DFT results

Within DFT (PBEsol), the (0001) face of Cu₂IrMg₄ (R-3m) (film thickness 21.1 Å) is found to have a calculated bandgap energy of 0.0 eV. WMnBaO₆ (P312) was studied in DFT (r2SCAN) (remark: doubtful), where its m_e* equals 2.55 mₑ. Within hybrid DFT (HSE06), AlFe₂Zr (Immm) (remark: doubtful: the cells may be in different spin or electronic states, so their differences needn't come from the stated change) is found to have a magnetic moment of 1.3 μB per atom. The (110) face of Ir₂FeTi₃ (P4/mmm) (film thickness 6.2 Å) was studied in DFT (r2SCAN), where its E_vac − E_F equals 4.3 eV. Within hybrid DFT (HSE06), SnScO₂ (R-3m) is found to have a calculated bandgap energy of 0.0 eV. A two-dimensional structure of InLuI₆ (C2) (1-layer) was studied in HSE06+D3, where its cleavage energy equals 0.1 J/m2. The point defect In_Ge in orthorhombic perovskite ZnGeO₃ (1 of 8 replaced) was studied in hybrid DFT (HSE06) (remark: doubtful: it includes the strain energy of another functional's geometry), where its energy of substitution equals 3.4 eV. Within DFT (r2SCAN), Ni₄Pt₃ (Immm) is found to have a volume per atom of 13 A^3/atom. The point defect Fe_Co in CoMo₃ (Pm-3n) (1 of 8 replaced) was studied in PET-OMat-S (machine-learned potential), where its energy of substitution equals 0.1 eV. Within hybrid DFT (HSE06), Sr₂KCsSTe₂ (Cm) is found to have a volume per atom of 41 A^3/atom. Within DFT (PBEsol), the (10-10) face of GaPd₆Ba₂As (R-3m) (film thickness 7.6 Å) is found to have a density of states N(E) averaged over approximately E_F ± 0.2 eV of 0.296 states/eV per atom. Within rev-vdW-DF2, Sc₂CS (P6₃/mmc) is found to have a density of states N(E) averaged over approximately E_F ± 0.2 eV of 0.062 states/eV per atom. The point defect Al_Mg in Zn₄MgS₄Se (Imm2) (1 of 5 replaced) was studied in DFT (r2SCAN), where its energy of substitution equals 2.6 eV. The (110) surface of RuZn4 (I4/m) (13.2 Å film) was studied in DFT (r2SCAN), where its density of states N(E) averaged over approximately E_F ± 0.2 eV equals 0.310 states/eV per atom. The (100) face of CsSbF₄ (C2) (film thickness 15.1 Å) was studied in hybrid DFT (HSE06), where its E_vac − E_VBM equals 7.6 eV. MnAl5 (P-62m) was studied in DFT (r2SCAN), where its lattice parameter along the a axis equals 4.661 Å and its unit-cell parameter c equals 4.479 Å. Experimentally, Ru (hcp, P63/mmc) has a work function of 4.71 eV (298 K). The (11-20) face of Ru (R-3m) (film thickness 6.7 Å) was studied in AM05, where its E_vac − E_F equals 4.2 eV. Within DFT (r2SCAN), Sb substituting for Sc in ScZrS (P4/nmm) (1 in 8) is found to have an energy of substitution of 1.6 eV. Within hybrid DFT (HSE06), Mo substituting for Nb (site 5 of 7) in Nb13Pd3 (Amm2) (1 in 26) is found to have an energy of substitution of 0.2 eV. Within r2SCAN+D3(BJ), a two-dimensional structure of Zr₂HfSTe₅ (Cm) (2L) is found to have a cleavage energy of 0.3 J/m2. In₂Sc₂K₃CsO₈ (C2/m) was studied in DFT (PBEsol), where its formation energy per atom equals -2.2 eV per atom. Within DFT (r2SCAN), Ga substituting for Cd (site 1 of 5) in Cd5HgS3Se3 (Cm) (1 in 15) is found to have an energy of substitution of 0.7 eV. HfLaSbO₆ (P312) was studied in DFT (PBEsol), where its Voigt–Reuss–Hill shear modulus equals 55.35 GPa, its Hill Young's modulus E_H equals 146.4 GPa, its c11 equals 256.3 GPa, its c12 equals 129.4 GPa and its c13 equals 95.99 GPa. Within r2SCAN+SOC, the (10-11) face of Cu₂Ni₂Ru (R-3m) (film thickness 6.6 Å) is found to have a calculated bandgap energy of 0.0 eV.